Crystal & Symmetry & Theory & Result \\
\hline
CoIn$_2$TeO$_8$ & Cmmm & r2SCAN+U & orbital-resolved DOS at E$_F$ for Co 3d (eV⁻¹ per Co atom) 0.32; orbital-resolved DOS at E$_F$ for In 5s (eV⁻¹ per In atom) 0.007; orbital-resolved DOS at E$_F$ for In 5p (eV⁻¹ per In atom) 0.014; orbital-resolved DOS at E$_F$ for Te 5s (eV⁻¹ per Te atom) 0.002; orbital-resolved DOS at E$_F$ for Te 5p (eV⁻¹ per Te atom) 0.005; orbital-resolved DOS at E$_F$ for O 2p (eV⁻¹ per O atom) 0.25 \\
SrMgGe & P$\bar{6}$2m & r2SCAN & orbital-resolved DOS at E$_F$ for Sr 4d (eV⁻¹ per Sr atom) 0.010; orbital-resolved DOS at E$_F$ for Ge 4s (eV⁻¹ per Ge atom) 0.001; orbital-resolved DOS at E$_F$ for Ge 4p (eV⁻¹ per Ge atom) 0.025 \\
Mg$_3$ZrAg$_2$ & P4/mmm & r2SCAN & orbital-resolved DOS at E$_F$ for Zr 4d (eV⁻¹ per Zr atom) 1.14; orbital-resolved DOS at E$_F$ for Ag 4d (eV⁻¹ per Ag atom) 0.027 \\
ordered Zr$_{0.5}$Ti$_{0.5}$Cu & Fm$\bar{3}$m & r2SCAN & orbital-resolved DOS at E$_F$ for Zr 4d (eV⁻¹ per Zr atom) 0.71; orbital-resolved DOS at E$_F$ for Ti 3d (eV⁻¹ per Ti atom) 0.57; orbital-resolved DOS at E$_F$ for Cu 3d (eV⁻¹ per Cu atom) 0.095 \\